DFT results

Task: estimate the r²SCAN+rVV10 with HSE06 band edges result for As on Se's site in InSe3 [P1] (site 1a at 0.98 0.73 0.35) (remark: further charges may be stable).
Answer: transition level above valence band (0/-1) 0.39 eV and transition level below conduction band (0/-1) 1.01 eV

Task: estimate the r²SCAN with HSE06 band edges result for chromium at the aluminum position (Cr_Al) in beta-strontium monoaluminate [#173] (6c site (0.02, 0.34, 0.31), most favorable growth conditions for this defect).
Answer: formation energy with Fermi level at valence band top (charge +3) -3.66 eV, formation energy with Fermi level at valence band top (charge +2) -3.28 eV, formation energy with Fermi level at valence band top (charge +1) -1.82 eV, formation energy with Fermi level at valence band top (charge 0) 1.72 eV, formation energy with Fermi level at valence band top (charge -1) 6.56 eV and formation energy with Fermi level at valence band top (charge -2) 12.10 eV